Simulation summary

[LDA] ZnCdSe2 (R3m), (11-20) surface, 8.3 Å film: ionization potential = 5.92 eV
[LDA] NiTiCl6 (R3), sheet, 1 layer: ionization potential = 6.99 eV
[PBEsol+D3] (10-10) 2H-SiC surface, 10.7-Å-thick slab passivated with hydrogen: ionization potential = 4.93 eV
[PBE+D3(BJ)] (11-20) AgLaO2 surface (R-3m), t_film = 7.6 Å: ionization potential = 4.20 eV
[PBEsol] (010) ordered Zr0.5Ti0.5O2 surface (P2_1/m), t_film = 7.7 Å: ionization potential = 7.42 eV
[r²SCAN] (010) Al2Se3 surface (Cc), t_film = 10.0 Å: ionization potential = 6.20 eV
[r²SCAN] (110) rock-salt LiI surface, t_film = 6.4 Å: ionization potential = 5.79 eV [measured: LiI (Fm-3m): ionisation energy 7.3 eV (photoemission threshold)]
[PBE] (11-20) Al3P2As surface (P3m1), t_film = 3.9 Å: ionization potential = 5.91 eV
[r²SCAN] (001) NaSbO2 surface (C2/c), t_film = 4.4 Å: ionization potential = 5.11 eV
[RPBE] (100) ordered Sn0.5Ge0.25Si0.25O2 surface (Cmm2), t_film = 9.6 Å: ionization potential = 6.81 eV
[HSE06@PBE] (010) ordered LiGa0.5Al0.5O2 surface (C2/m), t_film = 5.8 Å: ionization potential = 7.60 eV
[PBE] GeO2, (101)-cut slab, thickness ≈ 7 Å: ionization potential = 7.29 eV